Simulation summary

Crystal, Symmetry, System, Theory, Total magnetic moment change ΔM upon vacancy formation [μB]
Ag3Pb2Ge3P6, I-43m, neutral Ag vacancy, r2SCAN meta-GGA, 0.00
Sr4Ag3As4, No. 194, point defect v_Sr (q = 0), DFT (PBEsol), 0.00
MgAl2N2, P63/mmc, neutral N vacancy, r2SCAN meta-GGA, 0.00
Hf3TaNi4InSn3, No. 111, point defect v_Ni (q = 0), r2SCAN meta-GGA, 0.00
PdGa2, No. 229, point defect v_Pd (q = 0), r2SCAN meta-GGA, 0.00
Zr12Co15Al32, No. 166, point defect v_Co (q = 0), r2SCAN meta-GGA, 5.93
Be2SbI, I-42d, neutral Be vacancy, r2SCAN meta-GGA, 0.00
MnRu2Ga3, P4/nmm, neutral Mn vacancy, r2SCAN meta-GGA, 3.49